Calculated properties

crystal & symmetry & case & functional & remark & result \\
\hline
LaVO4 (lanthanum vanadate) & I4_1/a & (0 0 1) surface plane, 14.8 Å film & SCAN+rVV10 & - & ionization energy 7.13 eV \\
B20 nickel monosilicide & - & point defect Rh_Si, 1 in 16 & PBEsol & - & substitution energy -1.62 eV \\
InAl2AsSb2 & Imm2 & - & r²SCAN & - & calculated widest gap near the Fermi level 1.187 eV; calculated gap between filled and empty levels 1.187 eV \\
FeCo4Ni3 & Pm & - & PBEsol & - & density of states within about 0.4 eV of the Fermi level 1.133 states/eV per atom; spin polarisation near the Fermi level -58.29 %; largest spin moment on one atom 2.461 μB \\
ordered Hf0.8Zr0.2S1.6Te0.4 & P3m1 & neutral point defect Zr_Hf (site 4 of 4), 45-atom cell, from the pure elements & rev-vdW-DF2 & doubtful: it includes the strain energy of another functional's geometry & formation energy -0.10 eV \\
BeZn2Te3 (1 0 0) & Imm2 & 10.4 Å film & PBEsol & - & calculated smallest direct gap 2.055 eV \\
FeCuO3 & R-3 & (0001) surface, 4.5 Å film & PBEsol+SOC & not the ground state & largest spin moment on one atom 1.967 μB; largest orbital moment on one atom, in size 0.061 μB \\
RhGaO4 & I4_1md & - & r²SCAN & - & lattice constant a 6.340 Å; lattice constant c 6.074 Å; density 6.438 g/cm³; mean distance to the nearest neighbour 1.924 Å; shortest distance between two atoms 1.923 Å \\
Ti2TaSi2 (1 0 0) & P4/mbm & 10.0 Å film & MS1 & doubtful: it includes the strain energy of another functional's geometry & surface energy 2.77 J/m² \\
Nb4VGa3 (1 0 1) & I4/mcm & 11.1 Å film & r²SCAN & - & density of states within about 0.2 eV of the Fermi level 0.825 states/eV per atom \\
HgZn2S2Se (11-20) & R3m & 3.9 Å film & HISS & - & ionization energy 6.93 eV \\
CdFe2O4 & I41/amd & neutral O interstitial, 28-atom cell & r²SCAN & - & net spin moment of the cell 0.000 μB; largest spin moment on one atom 4.032 μB \\
NbSn2 (0 0 1) & I4/mmm & 18.5 Å film & PBEsol & - & work function 3.95 eV \\
K2SnBr4 (1 0 0) & C2/m & 18.6 Å film & HSE06 & - & electron affinity 2.36 eV \\
La8P4Se2S & C2/m & - & HSE06 & - & calculated band gap 0.00 eV \\
CuB2C8N8 (copper(II) tetracyanoborate) & C2/m & isolated sheet, 1 layer & r2SCAN+D3(BJ)-ATM & - & magnetic moment 0.05 μB per atom \\
NbMo4 (1 0 0) & I4/m & 3.5 Å film & SCAN+rVV10 & - & density of states within about 0.2 eV of the Fermi level 0.981 states/eV per atom \\
SrCuBiSe3 (0 1 0) & P2_1/m & 6.1 Å film & optB88-vdW & doubtful: it includes the strain energy of another functional's geometry & surface energy 0.70 J/m² \\
Cs2NaLuAt6 & Fm-3m & neutral point defect Na_At, 30-atom cell, from the pure elements & PBEsol & - & formation energy 3.22 eV \\
Pd3Se & Cmcm & point defect N_Se, 1 in 8 & r²SCAN & - & density of states within about 0.4 eV of the Fermi level 0.578 states/eV per atom \\
ordered Sc2S0.5Te2.5 & C2/m & - & PBEsol & without LO-TO splitting & highest zone-center phonon 270 cm⁻¹ \\
ZrSc7Pt4Zn2 & R-3m & far pair & r²SCAN & - & shortest distance between the two Zr atoms 5.606 Å \\
CoPt3Ni2Al5Cd & P1 & far pair & HISS & not the ground state & density of states within about 0.4 eV of the Fermi level 0.190 states/eV per atom; spin polarisation near the Fermi level 8.81 %; net spin moment of the cell 5.652 μB; largest spin moment on one atom 1.804 μB \\
CaAu2In & Fm-3m & Cd substituting for Au, 1 in 16 & rMS-RPBEl & - & density of states within about 0.4 eV of the Fermi level 0.358 states/eV per atom \\